r2SCAN+rVV10 predicts that an unsupported 8-cation-layer (011) slab cleaved from ferroelectric o-Hf$_{0.5}$Zr$_{0.5}$O$_2$ (Pca21) (polar axis c, Hf and Zr in alternate planes, with 1 × (O²⁻ added on the positive face and O²⁻ taken off on the negative face) per 37 Å² cell) (remark: not checked against measurements; it may have no barrier to the lower form; only metastable) has a cation layer 1–2 spacing (numbering from the +P face) of 1.858 angstrom, a cation layer 2–3 spacing (numbering from the +P face) of 1.706 angstrom, a cation layer 3–4 spacing (numbering from the +P face) of 1.696 angstrom, a cation layer 4–5 spacing (numbering from the +P face) of 1.719 angstrom, a cation layer 5–6 spacing (numbering from the +P face) of 1.795 angstrom and a cation layer 6–7 spacing (numbering from the +P face) of 1.804 angstrom.